First-principles data

CoAg2Cu (space group P4/mmm) by SevenNet-0 (machine-learned potential) => formation energy 0.30 eV per atom
tetragonal V2Cr3 (space group I4/mmm, tetragonal), biaxial ε∥ = -0.5%, (110) plane by r²SCAN => lowest zone-center optical phonon frequency (negative if imaginary) 128.3 cm⁻¹
orthorhombic ScPb2TaO6 (space group Amm2, orthorhombic) by GGA-PBEsol => B0 120 GPa
Mg3STe2 (space group Imm2) by GGA-PBEsol (remark: without LO-TO splitting) => ω_max(Γ) 325 cm⁻¹
LiH (space group R3m), -1.5% biaxial strain in the (0001) plane by PET-MAD-S 1.6 (machine-learned potential) => E_strain 1.379 meV per atom, ⟨σ∥⟩ (tension positive) -1.881 GPa
monoclinic TiAg2In (space group P2/m, monoclinic) by HSE => DOS within ~0.2 eV of EF 0.467 states/eV per atom, ⟨vF⟩ 4.165 10⁵ m/s
tetragonal AgCuInGaTe4 (space group I-4, tetragonal) by vdW-DF-cx => formation energy -0.15 eV per atom
CaSnS2 (space group P4/nmm) by PET-OMAD-S (machine-learned potential) => volume 23.2 Å3/atom
La2Cr2O3Se2 (space group I4/mmm) by PET-OMat-S (machine-learned potential) (remark: not the ground state) => B0 73 GPa
monoclinic methane (CH4) (space group C2/c, monoclinic), under 4 GPa by HSE06+D3 => lattice parameter a 6.533 Å, b-axis lattice constant 3.473 Å, c lattice constant 6.554 Å, crystal density 0.831 g/cc, mean nearest-neighbour distance 1.084 Å, shortest H–X distance (X in the first shell) 1.083 Å
monoclinic Si2SnGe (space group Cc, monoclinic), under uniaxial strain of +2% in the [001] direction by r²SCAN (remark: without LO-TO splitting) => ω_max(Γ) 468 cm⁻¹
tetragonal MgCu2PbTe4 (space group I-42m, tetragonal) by optB88-vdW (remark: doubtful: it includes the strain energy of another functional's geometry) => formation energy -0.26 eV per atom
trigonal In2GaAl3As6 (space group P31m, trigonal) by r²SCAN => volume 24.6 Å3/atom
tetragonal Y3O4I (space group P4/mmm, tetragonal) by LDA => mh* (harmonic average over directions) 1.125 m₀
BaBeAsH (space group P3m1) by GGA-PBEsol => volume 17.7 Å3/atom
Zr2HfGa5 (space group I4mm) by PET-OMat-S (machine-learned potential) (remark: doubtful: the cell is unstable against strain in DFT) => elastic modulus C44 13.21 GPa, νH 0.400, polycrystalline longitudinal elastic wave velocity vl 4.027 km/s, transverse sound velocity vt of the polycrystalline aggregate 1.644 km/s, Debye temperature (elastic) 210.6 K
cubic La7In (space group Fm-3m, cubic) by PET-MAD-S 1.6 (machine-learned potential) => volume 34.0 Å3/atom
hexagonal BeZn2STe2 (space group P6_3mc, hexagonal) by MACE-MPA-0 (machine-learned potential) (remark: without LO-TO splitting) => ω_max(Γ) 472 cm⁻¹
tetragonal Al2S2Te (space group I4_1md, tetragonal), constrained to the Ga2S2Te lattice by r2SCAN0 => calculated direct band gap 4.686 eV
hexagonal zinc telluride (space group P6_3mc, hexagonal), shear strain of +1.12% between the [0001] and [1-100] directions by r²SCAN => κl,avg (300 K) 15.26 W/m·K, phonon thermal conductivity κph in the plane normal to c at 300 K 15.52 W/m·K, lattice thermal conductivity in the c direction at 300 K 14.75 W/m·K, average κL at 300 K (isotopically pure) 15.81 W/m·K; vs measured: unstrained ZnTe (F-43m): thermal conductivity = 0.18 W/(cm K) (300 K, lattice part); unstrained ZnTe (cubic, F-43m): thermal conductivity = 0.18 W/(cm K) (300 K)
Cd2Hg4Se5S (space group Cm) by HSE => calculated bandgap 0.53 eV
rhombohedral NaICl6 (space group R-3, rhombohedral) by r²SCAN => static k value 8.1
Ni2Ag2Zn (space group I4/mmm) by optB86b-vdW => DOS within ~0.2 eV of EF 0.399 states/eV per atom
rhombohedral Cd2HgZn2S5 (space group R3m, rhombohedral) by PET-OMAD-S+D3(BJ) (machine-learned potential) (remark: without LO-TO splitting) => ω_max(Γ) 345 cm⁻¹